When ordered PbTe0.75Se0.25 [#221] (+1% [110] uniaxial strain) is calculated with PBEsol, the computed band gap is 0.00 eV.